DFT results

| formula | symmetry | functional | result |
|---|---|---|---|
| LiSbSr | Pnma | r2SCAN+rVV10 | nearest-neighbour bond length d(Li–Sb) 2.84 angstrom; nearest-neighbour bond length d(Li–Sr) 3.29 angstrom |
| FeLa<sub>3</sub>O<sub>6</sub> | Cmc2<sub>1</sub> | r2SCAN+U | effective density of states for holes at room temperature 3.2e+20 per cm³; energy separation to the next valence band of the same spin 0.00 eV; absolute energy difference between the majority- and minority-spin VBMs 0.44 eV |
| MgCu4Ge | F-43m | r²SCAN | elastic constant C<sub>11</sub> 175 GPa; elastic constant C<sub>12</sub> 88.4 GPa; elastic constant C<sub>44</sub> 63.5 GPa |
| CuPdRhSe<sub>4</sub> | Imma | r²SCAN | bare Drude plasma energy 1.30 eV; lowest principal unscreened plasma frequency 1.18 eV; lowest plasmon energy ħω_pl 19.26 eV; percentage of solar radiation absorbed by an opaque slab 52 %; luminous transmittance T<sub>lum</sub> for a 10 nm thin film 24 %; hyperbolic bandwidth 0.00 eV |
| vacancy-ordered double perovskite Br<sub>6</sub>PtRb<sub>2</sub> | - | HSE06 | calculated VBM–CBM gap 2.08 eV |
| LaFe12 | I4/mmm | r²SCAN | La 5d PDOS at E<sub>F</sub> (states/eV/La atom) 0.30; La 4f PDOS at E<sub>F</sub> (states/eV/La atom) 0.12; Fe 3d PDOS at E<sub>F</sub> (states/eV/Fe atom) 0.53 |
| Br<sub>6</sub>Na<sub>2</sub>ScTl | R3 | r2SCAN+rVV10 | average net Bader charge per Na atom 0.88 e; average net Bader charge per Tl atom 0.70 e; average net Bader charge per Sc atom 1.94 e; average net Bader charge per Br atom -0.73 e |
| Ga<sub>2</sub>La<sub>2</sub>Ni<sub>3</sub>Pd | P3m1 | r²SCAN | atomic volume 18.9 Å³ per atom |